Relaxed structures from a DFT study of the gas-phase protolysis InCl2F + HF → InClF2 + HCl

They can include metastable forms and fragments. Learned potentials proposed many of the starting structures.

The reactants' complex (2 Cl, 2 F, 1 H and 1 In atoms, singlet), relaxed in ωB97X-D3(BJ):
6
pbc="F F F"
In -0.12 -0.759 -0.086
Cl -2.01 0.573 0.104
Cl 0.752 -1.901 1.684
F 0.423 -1.183 -1.888
F 0.883 1.393 0.07
H 0.072 1.877 0.116
